DFT results

r²SCAN predicts that In$_{2}$Au$_{3}$Pd$_{3}$Ni [Cm, No. 8] has a theoretical bandgap energy of 0.00 eV.